{"formula": "the aqueous cleavage of the Si-O bond of SiF3-OB(OH)2 (a cluster model of borosilicate glass) by HF with H3O⁺", "case": "3 further explicit waters, etchant at 1 mol/L, its parts already together, associative path", "xc": "ωB97M-V/SMD//B3LYP-D4", "remark": "this method missed its lab check", "Gibbs free energy of activation ΔG‡ at 25 °C for the greatest climb from the reactants or any previously reached minimum [kJ mol⁻¹]": 45.2, "log10 of the pseudo-first-order Eyring rate constant per bond in s⁻¹ at 25 °C and 1 mol/L preassociated etchant": 4.9}
{"formula": "a-InZnO (In:Zn = 5:1)", "case": "In atom (neighbours O at 2.08, 2.16, 2.18, 2.19 and 2.33 Å; nearest metal Zn at 3.12 Å; 2.14 Å from the defect) at an O vacancy (charge +1; the missing O was bonded to 3 In; nearest metals In at 1.9 Å, In at 2.0 Å, In at 2.1 Å, In at 3.5 Å and In at 3.8 Å)", "xc": "HSE06 on r2SCAN geometries", "remark": "a learned potential made the glass; it may ionize in a larger cell; this form is never the stable one in HSE06", "l = 0 component of the spin population in the atom's PAW augmentation sphere [electrons]": 0.021, "p-projected spin density integrated over the atomic PAW sphere [electrons]": 0.012, "l = 2 spin population in the atom's PAW augmentation sphere [electrons]": 0.005}
{"formula": "restructured hydroxylated hexagonal La2O3(0001) carrying OH, following ligand exchange of 10.0 OH nm⁻² for F", "case": "1.20 nm² supercell", "xc": "r2SCAN+rVV10", "remark": "a rebuilt layer, which a real surface needn't reach; from a provisional projection", "mean ICOHP of the intact La–O back bonds before modification, for surface La bonded to 3 F of the added atoms [eV]": -3.50, "mean ICOHP of the intact La–O back bonds after modification, for surface La bonded to 3 added F [eV]": -3.64}
{"formula": "indium gallium zinc oxide", "sg": "R3m, rhombohedral", "case": "boron interstitial", "xc": "DFT (r2SCAN)", "dNN(B–O) at q = +3 [Å]": 1.38}
{"formula": "gaseous Mg(NMe2)⁻", "case": "singlet, anion of: (dimethylamido)magnesium", "xc": "ωB97X-D3(BJ)", "zero-point vibrational energy (ZPVE) [eV]": 2.165}
{"formula": "two-atom system of uncharged Cd and Hg in free space", "case": "lowest-lying state found, central collision (b = 0), energy in the centre-of-mass frame", "xc": "scalar-relativistic r2SCAN", "remark": "not checked against measurements", "distance of closest approach at 1000 eV [Å]": 0.760, "distance of closest approach at 3000 eV [Å]": 0.558}
{"formula": "amorphous Ga-Zn oxide (Ga:Zn = 5:1)", "case": "Ga atom (neighbours O at 1.84, 1.86, 1.87 and 1.95 Å; nearest metal Ga at 2.96 Å; 3.73 Å from the defect) at an O vacancy (charge +1; the missing O was bonded to 3 Ga; nearest metals Ga at 1.7 Å, Ga at 1.8 Å, Ga at 2.3 Å, Ga at 3.4 Å and Ga at 3.4 Å)", "xc": "HSE06 on r2SCAN geometries", "remark": "not checked against measurements; a learned potential made the glass; this method's Ga and In couplings were 30 to 70% too small in two measured radicals; the isotropic part lacks core polarization; this form is never the stable one in HSE06", "isotropic ⁶⁹Ga hyperfine interaction A_iso [MHz]": 38.1, "principal ⁶⁹Ga hyperfine coupling constant of smallest magnitude [MHz]": 36.0, "principal value of A(⁶⁹Ga) with the second-largest magnitude [MHz]": 36.4, "⁶⁹Ga hyperfine coupling Azz (largest-magnitude principal value) [MHz]": 42.0}
{"formula": "magnesia", "sg": "Fm-3m, cubic", "case": "carbon diffusing interstitially, path: the lowest for long-range travel, charge 0", "xc": "hybrid DFT (HSE06)", "remark": "not checked against measurements", "barrier height for migration [eV]": 3.12, "migration volume (positive if pressure raises the barrier) [Å3]": 0.7}
{"formula": "amorphous Al2O3 with 7.2 OH/nm²", "case": "reaction C3H7Cl2OSi* + H2 → C3H8Cl2OSi + H* at a full inhibitor layer of trichloro(propyl)silane (bound by Si(nPr)Cl3 + H* → SiC3H7Cl2* + HCl; 2.7 per nm²), 10 Pa gas pressure, 1.11 nm² cell", "xc": "transition-state theory on r2SCAN+rVV10", "remark": "this method missed its lab check on layers' densities and losses; one patch of a glass that a learned potential made; the loss may only thin the layer; the slab has a lower form; with estimated vibrations", "base-10 logarithm of the per-site net rate in s⁻¹ at 150 °C, assuming no competing reactions": -24.3, "base-10 logarithm of the per-site net rate in s⁻¹ at 250 °C, assuming no competing reactions": -19.3, "base-10 logarithm of the per-site net rate in s⁻¹ at 350 °C, assuming no competing reactions": -15.9, "base-10 logarithm of the per-site net rate in s⁻¹ at 450 °C, assuming no competing reactions": -13.5}
{"formula": "two-atom system of uncharged Pd and Cs in free space", "case": "lowest electronic state found, classical scattering, repulsive part of the potential, vs. center-of-mass energy", "xc": "scalar-relativistic CCSD(T)", "remark": "not checked against measurements; less sure, as one determinant describes the pair poorly", "σm at 1000 eV [Å²]": 2.04, "σm at 3000 eV [Å²]": 1.10}
{"formula": "cubic calcium fluoride", "case": "carbon interstitial", "xc": "DFT (r2SCAN)", "remark": "the guest may have taken a host atom's site", "dNN(C–F) at q = +4 [Å]": 1.31}
{"formula": "O interstitial in amorphous Ga-Zn-O (Ga:Zn = 1:1)", "case": "where the defect of charge 0 is a peroxide species, first O coordinated to Ga at 1.88 Å and Zn at 1.99 Å, second to Zn at 1.98 and 1.98 Å, EF at the bottom of the conduction band, with respect to 1/2 O2", "xc": "DFT (r2SCAN)", "remark": "a learned potential made the glass; not checked against measurements, and a related check on crystals missed; a single hole may be bound too weakly; one site in one model", "energy of formation for charge state -1 [eV]": 0.23}